When ScInN2 (P3m1) is calculated with PET-MAD-S 1.6 (machine-learned potential), the atomic volume is 15.0 Å^3/atom.
When MoW₂Si₆ (No. 12) is calculated with MACE-MPA-0 (machine-learned potential) (remark: without LO-TO splitting), the maximum zone-center phonon frequency (no LO-TO splitting) is 397 cm^-1.
We ran rev-vdW-DF2 on SnPbO₂ (No. 99) ((001)-plane biaxial strain: +3.6%) (remark: without LO-TO splitting) and found that its maximum zone-center phonon frequency (no LO-TO splitting) is 368 cm^-1.
We ran PBEsol on CuInO (No. 67) and found that its density of electronic states g(E) within roughly 0.4 eV on either side of the Fermi level is 0.166 states/eV per atom.
When HfPbAg₂O₄ (No. 164) is calculated with r2SCAN, the formation energy is -1.36 eV atom⁻¹.
When w-BN (P63mc) (-1.5% biaxial strain in the (0001) plane) is calculated with PBE, the unit-cell edge length a is 2.515 angstrom, the c is 4.230 angstrom, the density is 3.557 g/cm³, the mean nearest-neighbour (NN) spacing is 1.547 angstrom, the distance from boron to the closest atom in its first coordination shell is 1.547 angstrom and the largest B–ligand distance in the first coordination shell is 1.582 angstrom. Experiment gives unstrained BN (wurtzite, P63mc) a = 2.555, c = 4.21 Å (298 K) and a density of 3.48 g/cm³ (300 K).
We ran r2SCAN on α-nickel sulphide and found that its density is 5.732 g/cm³, its mean nearest-neighbour (NN) spacing is 2.362 angstrom, its unit-cell edge length a is 3.413 angstrom, its c is 5.213 angstrom and its ⟨dNN⟩ (S site, 6-fold coordination) is 2.362 angstrom. Experimentally, NiS (P63/mmc) has a density of 5.5 g/cm³ (NiAs type) and a = 3.42, c = 5.3 Å (β, B8).
We ran MACE-MPA-0 (machine-learned potential) on FeNiSi2 (P21) (-4.5% biaxial strain in the (001) plane) and found that its elastic strain energy is 67.12 meV atom⁻¹ and its avg. in-plane stress (+ = tension) is -24.02 GPa.